Calculated properties

Y2Hf2N3 (C2/m), (100) facet, outermost layer Y, subsurface N by r²SCAN => E_vac − EF 3.3 eV
rock-salt PbTe (Fm-3m), Pb on Te's site by r2SCAN+rVV10 with HSE06 band edges => ZPL for capture of a valence-band hole (initial charge state +3) 0.65 eV, relaxation energy for hole capture in charge state +3 0.15 eV, average phonon energy for hole capture in charge state +3 10 meV, lower bound on the HR factor for hole capture at charge +3 15.6, classical activation energy for non-radiative capture of a hole by the defect with charge +3 0.39 eV, luminescence band maximum for radiative capture of a hole by the defect with charge +3 0.49 eV
ZrIr3B4 (P63/m), (10-10) facet, outermost layer Ir, subsurface B by r²SCAN => E_vac − EF 5.1 eV
h-BN (P63/mmc), B on N's site next to Mg on B's site by PBE0 => (2+/+) level relative to the valence band maximum 2.46 eV, (+/0) level relative to the valence band maximum 3.01 eV, (0/−) level relative to the valence band maximum 3.30 eV
double perovskite Ba2CoWO6, (110) facet, outermost layer 2 O, subsurface Ba2CoWO2, from the bulk band edges by r2SCAN+U => CBM depth below vacuum 3.2 eV
indium gallium zinc oxide (InGaZnO4) (P2/m), H at an interstitial site neighboring H at an interstitial site, ordered mixed crystal by HSE => complex binding energy for (H_{i}-H_{i})[2+] from H_{i}[+] + H_{i}[+] (positive means attraction) -0.26 eV
BaLa2ZnO5 (I4/mcm), Zr incorporated on the La sublattice by r2SCAN with HSE06 band edges (remark: further charges may be stable) => number of unpaired electrons per defect of charge +1 0.00, number of unpaired electrons per defect of charge 0 1
Ba4SrSn5O15 (P4/mmm), (100) facet, outermost layer Sn5O10, subsurface Ba4SrO5, from the bulk band edges by r²SCAN => IP 5.9 eV
Hf2Ru3Sb2 (R3m), (01-12) facet, outermost layer 2 Sb, subsurface 2 Ru, from the bulk band edges by HSE => IP 4.6 eV
Bi3InMo2O12 (C2/c), Mo-on-In antisite defect by HSE => (3+/2+) level relative to the valence band maximum 2.20 eV, (3+/2+) level's depth below the conduction band minimum 1.75 eV, (2+/+) level relative to the valence band maximum 2.42 eV, (2+/+) level's depth below the conduction band minimum 1.53 eV, (+/0) level relative to the valence band maximum 3.02 eV, (+/0) level's depth below the conduction band minimum 0.93 eV
copper chromium diselenide (CuCrSe2) (R3m), (10-11) facet, outermost layer Se, subsurface Cu, from the bulk band edges by r²SCAN => CBM depth below vacuum 4.9 eV
Ba2BiInS5 (Cmc21), Co incorporated on the In sublattice by r2SCAN+rVV10 with HSE06 band edges (remark: further charges may be stable) => (+/0) level relative to the valence band maximum 0.19 eV, (+/0) level's depth below the conduction band minimum 2.09 eV, (0/−) level relative to the valence band maximum 0.78 eV, (0/−) level's depth below the conduction band minimum 1.50 eV
tetragonal BiOCl (P4/nmm), Se on Cl's site by r2SCAN+rVV10 with HSE06 band edges => (3+/2+) level relative to the valence band maximum 0.56 eV, (3+/2+) level's depth below the conduction band minimum 3.02 eV, (2+/+) level relative to the valence band maximum 0.77 eV, (2+/+) level's depth below the conduction band minimum 2.81 eV, (+/0) level relative to the valence band maximum 1.17 eV, (+/0) level's depth below the conduction band minimum 2.41 eV
zinc-blende ZnS, Na interstitial migration, singly positive by RPA+ on r2SCAN's orbitals (remark: this method missed its lab check) => migration barrier in all three dimensions 1.03 eV
cinnabar (mercury(II) sulfide), O incorporated on the S sublattice by HSE => (2+/0) level relative to the valence band maximum 0.53 eV, (2+/0) level's depth below the conduction band minimum 1.73 eV
LaInPO (R-3m), (01-15) facet, outermost layer O, subsurface In, from the bulk band edges by HSE => IP 4.3 eV
rutile titanium(IV) oxide, v_{Ti} migration, net charge -4 by HSE (remark: not checked against measurements) => migration barrier for a nearest-neighbor hop of 2.95 Å 1.69 eV
Pr3TiSb5 (P63/mcm), (10-11) facet, outermost layer half a plane of PrSb, subsurface Sb by r2SCAN+rVV10 => surface energy 1.0 J/m2
Ca4YIn5 (P4/mmm), (001) surface, ending in Ca over In, Ca, In, Ca, In and Y by r²SCAN => E_vac − EF 2.8 eV
Bi2Mg4O9 (P-3c1), Gd incorporated on the Bi sublattice by r2SCAN with HSE06 band edges (remark: further charges may be stable; 4f levels left out) => (−/2−) level relative to the valence band maximum 2.07 eV, (−/2−) level's depth below the conduction band minimum 0.78 eV
Cs2RbInP2 (Ibam), P vacancy by r2SCAN+rVV10 with HSE06 band edges => (2+/+) level relative to the valence band maximum 0.20 eV, (2+/+) level's depth below the conduction band minimum 1.35 eV, (+/0) level relative to the valence band maximum 1.27 eV, (+/0) level's depth below the conduction band minimum 0.28 eV
Nb3B2 (P4/mbm), (110) facet, outermost layer Nb, subsurface 2 Nb and, on the other side, outermost layer B, subsurface Nb2B2 by r²SCAN => average surface energy of the two slab faces 3.31 J/m2, mean direction-averaged surface stress (tensile positive) 2.8 N/m
ZrCuSiAs-type LaMnAsO, (100) facet, outermost layer LaMnAsO, subsurface LaMnAsO by r²SCAN => La surface-atom displacement along the outward normal, referenced to the slab center -0.20 angstrom, Mn surface-atom displacement along the outward normal, referenced to the slab center -0.21 angstrom, As surface-atom displacement along the outward normal, referenced to the slab center -0.04 angstrom, O surface-atom displacement along the outward normal, referenced to the slab center -0.07 angstrom
strontium scandate (SrSc2O4) (Pnma), (001) facet, outermost layer O, subsurface SrO, from the bulk band edges by HSE => IP 6.4 eV